First-principles data

* orthorhombic Ga₃In₂Sb₃As₂ (Imm2, No. 44): r2SCAN+rVV10 volume 28.3 Å³ per atom
* rhombohedral IrCr₃Cd₂S₈ (R-3m, No. 166): DFT-HSE06 theoretical least direct gap 2.49 eV
* ZrTaS (P4/nmm): r2SCAN+rVV10 bulk modulus 132 GPa
* cubic HoLiTe₂ (Fd-3m, No. 227): r2SCAN+rVV10 (remark: 4f moments left out) net moment 0.00 μB per atom